Computed values

When GeWO5 (Pmc21) (on the lattice of SnWO5) is calculated with DFT (PBEsol) (remark: doubtful: the gap is so narrow that the bands may be inverted), the mean electron mass is 0.67 m_e.
We ran DFT (PBE) on CaSrTi2O6 (P4mm) (+3% biaxial strain in the (001) plane) (remark: doubtful) and found that its mean electron mass is 0.64 m_e.
When CdZn2S2Se (P3m1) is calculated with DFT (PBE), the mean electron mass is 0.11 m_e.
When ScInGa2O6 (R3) (+0.75% biaxial strain in the (0001) plane) is calculated with DFT (PBEsol), the mean electron mass is 0.28 m_e.
We ran GFN1-xTB (tight binding) on SnSi4C5 (R3m) (+3.6% biaxial strain in the (11-20) plane, other dimensions held) (remark: doubtful) and found that its mean electron mass is 0.75 m_e.
We ran DFT (PBEsol) on β-GaAlO3 (+3% uniaxial strain along [010], other dimensions held) and found that its mean electron mass is 0.29 m_e.
We ran DFT (LDA) on alpha-lithium oxide and found that its mean electron mass is 0.51 m_e.
When Mg2SnZnO4 (I4mm) is calculated with DFT (PBEsol), the mean electron mass is 0.31 m_e.
We ran DFT (PBE) on NaAl2NbO6 (P4mm) (remark: doubtful: the gap is so narrow that the bands may be inverted) and found that its mean electron mass is 0.46 m_e.
We ran DFT (PBEsol) on Al3NPAs (Imm2) and found that its mean electron mass is 0.16 m_e.
We ran DFT (PBE) on W2S3Se (P3m1) (+2% uniaxial strain along [11-20]) (remark: doubtful) and found that its mean electron mass is 0.53 m_e.
We ran DFT (PBE) on triclinic CaGe2O5 (+3% uniaxial strain along [010]) and found that its mean electron mass is 0.34 m_e.
When BeCd3S2Se2 (P3m1) (+0.5% biaxial strain in the (11-20) plane) is calculated with PW91, the mean electron mass is 0.13 m_e.
We ran DFT (PBEsol) on a nanosheet of LaYGeI2 (remark: doubtful: the gap is so narrow that the bands may be inverted) and found that its mean electron mass is 0.19 m_e.
When Hf2TiSnO8 (Immm) is calculated with DFT (PBEsol), the mean electron mass is 0.74 m_e.
We ran optB88-vdW on Rb2KAsF6 (Fm-3m) (remark: doubtful) and found that its mean electron mass is 1.27 m_e.
We ran DFT (LDA) on RbNaPb2Cl6 (P4/mmm) (at 6 GPa) and found that its mean electron mass is 0.36 m_e.
When BST50 (P4/mmm) (+2.25% shear strain between [110] and [001]) is calculated with DFT (PBE), the mean electron mass is 0.60 m_e.
When KLaSn2O6 (Amm2) (-1% biaxial strain in the (010) plane) is calculated with DFT (PBE), the mean electron mass is 0.20 m_e.
When MoCrO6 (Pm) is calculated with PBE+D3(BJ) (remark: doubtful), the mean electron mass is 3.30 m_e.
We ran DFT (PBEsol) on Pb3Zr2O7 (I4/mmm) and found that its mean electron mass is 0.40 m_e.
When yttrium orthoaluminate (R-3) is calculated with mBJ (remark: doubtful), the mean electron mass is 2.43 m_e.
We ran PBE+D3(BJ) on HfZrS4 (P-3m1) (+1.2% biaxial strain in the (0001) plane) and found that its mean electron mass is 0.69 m_e.
When Cd3ZnS4 (Pm) (+1% biaxial strain in the (001) plane) is calculated with DFT (PBE), the mean electron mass is 0.13 m_e.
When HfZrGe2O8 (I-4m2) is calculated with DFT (r2SCAN), the mean electron mass is 0.52 m_e.
We ran DFT (PBE) on Ta2O5 (Cm) (+4.5% uniaxial strain along [001], other dimensions held) and found that its mean electron mass is 2.26 m_e.
We ran DFT (PBEsol) on sodium hexachlorostannate (Fm-3m) and found that its mean electron mass is 0.40 m_e.
We ran GLLB-SC on vacancy-ordered double perovskite Cs2PtCl6 (Fm-3m) and found that its mean electron mass is 1.03 m_e.
When MgSeO (R3) is calculated with DFT (r2SCAN) (remark: doubtful), the mean electron mass is 0.97 m_e.
We ran DFT (r2SCAN) on ScCdInO4 (Imma) (+3% uniaxial strain along [100]) and found that its mean electron mass is 0.28 m_e.
We ran mBJ on Ag3AsSe3 (R3c) (+2.25% biaxial strain in the (0001) plane, other dimensions held) and found that its mean electron mass is 0.34 m_e.
We ran r2SCAN+D3(BJ)+SOC on Ba2Al4AsP3 (P21) (-1.5% uniaxial strain along [100]) (remark: doubtful: the k-points may have missed a band edge, or a crossing of bands) and found that its mean electron mass is 0.67 m_e.